Calculated properties

Formula, Case, Method, Remark, Shortest Mn-Al distance from the solute [Å], Shortest Mn-Sc distance from the solute [Å], Hirshfeld magnetic moment of the Mn solute [μB], Voronoi volume of the Mn solute [Å³]
Mn substituting for Al at the coincidence interface of Al3Sc(111) with O-terminated α-quartz SiO2(0001), "most stable site, one solute atom per 0.87 nm², matched at 3:4 surface cells, rotated by 30°, SiO2 strained by 1.7% and 1.7%", r2SCAN meta-GGA, "an idealized interface, with no sites tried inside the SiO2; the partner has distorted; a lower structure may exist", 2.56, 2.89, 3.63, 17.6